Computed values

Compound; Symmetry; System; Theory; Remark; Result
GeSiO4(100) surface; Pmn2_1, #31; 7.0 Å film; HSE06@PBE; -; theoretical bandgap energy 2.84 eV
LaPd2As2(100) surface; I4/mmm, #139; 8.7 Å film; MACE-MPA-0 (machine-learned potential); -; surface energy per unit area 0.95 J m-2
In2GaSb3; Imm2, #44; -; PBEsol; without LO-TO splitting; top zone-centre optical mode 208 cm-1
Mg2Cd2HgTeSe4(100) surface; C2, #5; 9.7 Å film; optB88-vdW; -; E_vac − E_CBM 4.85 eV